Calculated properties

OH on the pristine TiO2-terminated (001) surface of tetragonal SrTiO3, coverage 0.83 × 10¹⁴ cm⁻², molecular state / r2SCAN+rVV10 (remark: a self-trapped state could be lower; the gap nearly closes, so it's sensitive to the cell and method; the real surface's reconstruction is left out) / shortest O_ads–Ti_surf bond distance 1.81 Å / largest O-H bond length change upon adsorption -0.013 Å